Ga7AlAs8 (F-43m), Sb replacing Ga, chemically ordered alloy, 4a site, 4 As neighbors, mean bond length 2.46 Å, elemental reservoirs; HSE06 hybrid DFT (remark: not checked against measurements); ΔHf (EF = E_VBM + Eg/2) 2.46 eV; energetically most favorable charge state, Fermi level halfway between VBM and CBM 2 e; ΔEf(q = +2) with the Fermi energy at the VBM 0.97 eV; ΔEf(q = +1) with the Fermi energy at the VBM 1.82 eV; ΔEf(q = 0) with the Fermi energy at the VBM 3.03 eV
rhombohedral Bi2Te3 (R-3m), Pb replacing Bi, μi = μi(pure element) for every species; rev-vdW-DF2 with HSE06 band edges (remark: not checked against measurements); ΔHf (EF = E_VBM + Eg/2) -0.07 eV; energetically most favorable charge state, Fermi level halfway between VBM and CBM -1 e
Ga3AlP4 (P-43m), Bi on P's site, an ordered alloy, with the pure elements as reservoirs; HSE06 hybrid DFT (remark: not checked against measurements); ΔHf (EF = E_VBM + Eg/2) 1.95 eV; energetically most favorable charge state, Fermi level halfway between VBM and CBM 0.00 e; ΔEf(q = 0) with the Fermi energy at the VBM 1.95 eV
MgZnSe2 (P-4m2), vanadium replacing Zn, ordered alloy, elemental reference states for all atomic chemical potentials; HSE06 hybrid DFT (remark: a hybrid suits this metal reservoir poorly; not checked against measurements); ΔHf (EF = E_VBM + Eg/2) -0.09 eV; energetically most favorable charge state, Fermi level halfway between VBM and CBM 1 e; ΔEf(q = +1) with the Fermi energy at the VBM -1.56 eV; ΔEf(q = 0) with the Fermi energy at the VBM -0.04 eV
luzonite Ga3AlAs4, interstitial Cr atom, ordered alloy, elemental reference states for all atomic chemical potentials; r²SCAN with HSE06 band edges (remark: a lower state may be missing; not checked against measurements); ΔHf (EF = E_VBM + Eg/2) 1.91 eV; energetically most favorable charge state, Fermi level halfway between VBM and CBM 1 e
hexagonal La2O3 (P-3m1), Al on La's site, with the pure elements as reservoirs; HSE06 hybrid DFT (remark: a hybrid suits this metal reservoir poorly; not checked against measurements); ΔHf (EF = E_VBM + Eg/2) 1.90 eV; energetically most favorable charge state, Fermi level halfway between VBM and CBM 0.00 e; ΔEf(q = +3) with the Fermi energy at the VBM -0.76 eV; ΔEf(q = +2) with the Fermi energy at the VBM -0.26 eV; ΔEf(q = 0) with the Fermi energy at the VBM 1.90 eV; ΔEf(q = -1) with the Fermi energy at the VBM 6.71 eV
1T-HfS2, C replacing Hf, μi = μi(pure element) for every species; HSE06 hybrid DFT (remark: a hybrid suits this metal reservoir poorly; not checked against measurements); ΔHf (EF = E_VBM + Eg/2) 8.68 eV; energetically most favorable charge state, Fermi level halfway between VBM and CBM 0.00 e; ΔEf(q = +2) with the Fermi energy at the VBM 7.86 eV; ΔEf(q = 0) with the Fermi energy at the VBM 8.68 eV; ΔEf(q = -2) with the Fermi energy at the VBM 11.78 eV
rutile GeO2 (P42/mnm), Fe replacing Ge, μi = μi(pure element) for every species; HSE06 hybrid DFT (remark: a hybrid suits this metal reservoir poorly; not checked against measurements); ΔHf (EF = E_VBM + Eg/2) 1.07 eV; energetically most favorable charge state, Fermi level halfway between VBM and CBM -1 e; ΔEf(q = +1) with the Fermi energy at the VBM 1.48 eV; ΔEf(q = 0) with the Fermi energy at the VBM 1.70 eV; ΔEf(q = -1) with the Fermi energy at the VBM 2.96 eV
Zn4SeS3 (P-43m), K replacing Zn, ordered alloy, elemental reference states for all atomic chemical potentials; rev-vdW-DF2 with HSE06 band edges (remark: not converged with the cell's size; not checked against measurements); ΔHf (EF = E_VBM + Eg/2) 1.39 eV; energetically most favorable charge state, Fermi level halfway between VBM and CBM -1 e
In4AsP3 (P-43m), interstitial Li atom, ordered alloy, elemental reference states for all atomic chemical potentials; r²SCAN+rVV10 with HSE06 band edges (remark: a lower state may be missing; not checked against measurements); ΔHf (EF = E_VBM + Eg/2) -1.00 eV; energetically most favorable charge state, Fermi level halfway between VBM and CBM 1 e
BiSbTe3 (P2/m), Si on Bi's site, an ordered alloy, with the pure elements as reservoirs; r²SCAN+rVV10 with HSE06 band edges (remark: an unsure finite-size correction; not checked against measurements); ΔHf (EF = E_VBM + Eg/2) 1.10 eV; energetically most favorable charge state, Fermi level halfway between VBM and CBM -1 e
Al2SbAs (P-4m2), interstitial C, an ordered alloy, with the pure elements as reservoirs; r²SCAN+rVV10 with HSE06 band edges (remark: a lower state may be missing; not checked against measurements); ΔHf (EF = E_VBM + Eg/2) 3.69 eV; energetically most favorable charge state, Fermi level halfway between VBM and CBM 0.00 e
ferroelectric LiNbO3 (R3c), Pt on Li's site, with the pure elements as reservoirs; rev-vdW-DF2 with HSE06 band edges (remark: not checked against measurements); ΔHf (EF = E_VBM + Eg/2) 3.91 eV; energetically most favorable charge state, Fermi level halfway between VBM and CBM 3 e
rhombohedral Bi2Se3, interstitial N atom, μi = μi(pure element) for every species; HSE06 hybrid DFT (remark: a lower state may be missing; not checked against measurements); ΔHf (EF = E_VBM + Eg/2) 3.27 eV; energetically most favorable charge state, Fermi level halfway between VBM and CBM -1 e; ΔEf(q = +3) with the Fermi energy at the VBM 2.50 eV; ΔEf(q = +2) with the Fermi energy at the VBM 2.61 eV; ΔEf(q = -1) with the Fermi energy at the VBM 3.69 eV
YAl3N4 (Cm), Rh replacing Y, ordered alloy, elemental reference states for all atomic chemical potentials; rev-vdW-DF2 with HSE06 band edges (remark: not checked against measurements); ΔHf (EF = E_VBM + Eg/2) 4.57 eV; energetically most favorable charge state, Fermi level halfway between VBM and CBM 0.00 e
3R-MoS2, interstitial Mn atom, μi = μi(pure element) for every species; r²SCAN+rVV10 with HSE06 band edges (remark: a lower state may be missing; not checked against measurements); ΔHf (EF = E_VBM + Eg/2) 0.59 eV; energetically most favorable charge state, Fermi level halfway between VBM and CBM 2 e
Mg3CdTe4 (P-43m), interstitial Zn, an ordered alloy, with the pure elements as reservoirs; rev-vdW-DF2 with HSE06 band edges (remark: a lower state may be missing; not checked against measurements); ΔHf (EF = E_VBM + Eg/2) 1.31 eV; energetically most favorable charge state, Fermi level halfway between VBM and CBM 2 e
Pb2ZrTiO6 (R3m), Ru replacing Zr, μi = μi(pure element) for every species; rev-vdW-DF2 with HSE06 band edges (remark: not checked against measurements); ΔHf (EF = E_VBM + Eg/2) 7.86 eV; energetically most favorable charge state, Fermi level halfway between VBM and CBM 0.00 e
MgZnO2 (Pmc21), P on O's site, an ordered alloy, on the 2a site with 2 Mg + 2 Zn neighbours at a mean 1.98 Å, with the pure elements as reservoirs; r²SCAN with HSE06 band edges (remark: not checked against measurements); ΔHf (EF = E_VBM + Eg/2) 6.23 eV; energetically most favorable charge state, Fermi level halfway between VBM and CBM 0.00 e
Zn2SnO4 (P4122), Zr replacing Sn, μi = μi(pure element) for every species; r²SCAN with HSE06 band edges (remark: not checked against measurements); ΔHf (EF = E_VBM + Eg/2) -4.92 eV; energetically most favorable charge state, Fermi level halfway between VBM and CBM 0.00 e
HfZrO4 (Cmmm), Cr on Zr's site, with the pure elements as reservoirs; rev-vdW-DF2 with HSE06 band edges (remark: not checked against measurements); ΔHf (EF = E_VBM + Eg/2) 4.93 eV; energetically most favorable charge state, Fermi level halfway between VBM and CBM -1 e
MgZn3Se4 (P-43m), In on Mg's site, an ordered alloy, with the pure elements as reservoirs; rev-vdW-DF2 with HSE06 band edges (remark: not checked against measurements); ΔHf (EF = E_VBM + Eg/2) 1.47 eV; energetically most favorable charge state, Fermi level halfway between VBM and CBM 1 e
cubic ZnS, Sn replacing S, μi = μi(pure element) for every species; HSE06 hybrid DFT (remark: not checked against measurements); ΔHf (EF = E_VBM + Eg/2) 5.19 eV; energetically most favorable charge state, Fermi level halfway between VBM and CBM 0.00 e; ΔEf(q = +4) with the Fermi energy at the VBM 1.56 eV; ΔEf(q = +3) with the Fermi energy at the VBM 2.17 eV; ΔEf(q = +1) with the Fermi energy at the VBM 3.52 eV; ΔEf(q = 0) with the Fermi energy at the VBM 5.19 eV
2H-MoSe2 (P63/mmc), Sc on Mo's site, with the pure elements as reservoirs; r²SCAN+rVV10 with HSE06 band edges (remark: not checked against measurements); ΔHf (EF = E_VBM + Eg/2) -0.56 eV; energetically most favorable charge state, Fermi level halfway between VBM and CBM -1 e